{"formula": "La3Pt3P2", "sg": "Cmcm", "case": "(001) surface, 7.7 Å film", "xc": "DFT-PBEsol", "workfunction [eV]": 3.9}
{"formula": "YNiAu", "sg": "P21/c", "case": "(001) surface, 13.7 Å film", "xc": "HSE12s", "workfunction [eV]": 3.7}
{"formula": "yttrium ruthenium phosphide YRu4P2", "sg": "P4_2/mnm", "case": "(001) surface, 3.7 Å thick film", "xc": "DFT-HSE06", "workfunction [eV]": 4.3}
{"formula": "Ti-Ni compound TiNi4", "sg": "I4/m", "case": "(110) surface, 7.9 Å thick film", "xc": "HSE12s", "workfunction [eV]": 4.2}
{"formula": "RhPd4", "sg": "R-3m", "case": "(10-11) surface, 9.4 Å film", "xc": "rev-vdW-DF2", "workfunction [eV]": 5.1}
{"formula": "Sc-Au-Ga compound ScAuGa", "sg": "P6_3/mmc", "case": "(11-20) surface, 6.6 Å thick film", "xc": "DFT-HSE06", "workfunction [eV]": 4.5}
{"formula": "NbWO4", "sg": "I41md", "case": "(110) surface, 9.8 Å film", "xc": "DFT-r2SCAN", "workfunction [eV]": 5.0}
{"formula": "Mg-Au-Zn-Al compound MgAu2ZnAl", "sg": "P3m1", "case": "(11-20) surface, 4.4 Å thick film", "xc": "DFT-PBEsol", "workfunction [eV]": 4.2}